Calculated properties

## AgCl, thin (001)-oriented layer, around 11 angstroms thick, outermost silver swapped out for lithium
vdW-DF-cx results
EA: 3.32 eV

## HgCd₄Te₅ (Imm2), (100) surface plane, 9.2 Å thick film
r²SCAN results
EA: 3.78 eV

## BiSbI₆ (R3), freestanding sheet, 1L nanosheet
PBE+D3 results
EA: 3.89 eV

## Mg2Hg2ZnTe5 (Cm), (010) surface, 4.5 Å film
PBE0@PBE results
EA: 2.88 eV